Calculated properties

At the self-consistent phonons (a learned potential corrected by r²SCAN+U, on DFT's structure as the potential relaxed it when warm) level, FeMn<sub>3</sub>O<sub>4</sub> [C2/m, No. 12] (temperature: 300) shows a static ω<sub>min</sub> in the supercell (SCPH, 300 K, r2SCAN+U-corrected MLIP) of 59 1/cm, a static ω of the softest unit-cell-doubling mode (SCPH, T = 300 K, ML potential corrected to r2SCAN+U) of 80 1/cm, a static frequency of the lowest Γ-point optical phonon at 300 K (SCPH, r2SCAN+U-corrected potential) of 119 1/cm, a static frequency of the lowest zone-center optical phonon, if polar, at 300 K (SCPH, r2SCAN+U-corrected potential) of 119 1/cm, a SCPH anharmonicity parameter σ at T = 300 K with an r2SCAN+U-corrected interatomic potential of 0.30 and a mean atomic volume at 300 K by SCPH using a machine-learned potential corrected to r2SCAN+U of 10.94 Å³/atom.
According to r²SCAN, GeSi2O6 [C2] has an ε<sub>∞</sub> of 2.56, a minimum optical phonon frequency at q = 0 of 48 1/cm and a highest zone-centre vibrational frequency including the LO shift of 1235 1/cm.
At the r²SCAN level, CrIrO<sub>6</sub>Te [P4<sub>2</sub>nm, No. 102] (temperature: 300) shows a 4-phonon to total scattering rate ratio for heat-carrying modes (phonon BTE, r2SCAN, 300 K) of 13.1 % and a phonon mean free path at 50% cumulative lattice thermal conductivity at 300 K (BTE, r2SCAN) of 62.4 nm.
At the r²SCAN+U linear response level, CuGd<sub>2</sub>O<sub>6</sub>Ti [P2<sub>1</sub>/m, No. 11] (transition: Néel) shows a Curie-Weiss temperature from linear response of -5 K.
According to r²SCAN+rVV10, LaAgSe2 [P-421m] has a κ<sub>L</sub> along the highest-κ direction at 300 K (r2SCAN, BTE) of 1.00 W/m-K.
According to r²SCAN+rVV10, Lu2AsTe [R-3m] has a calculated E<sub>gap</sub> of 0.00 eV.
At the r²SCAN+rVV10 level, Cl<sub>6</sub>SbY [R-3, No. 148] shows a calculated E<sub>gap</sub> of 3.25 eV.
According to r²SCAN, BaPbS<sub>3</sub> [Pnma, No. 62] has a bulk modulus B of 49 GPa.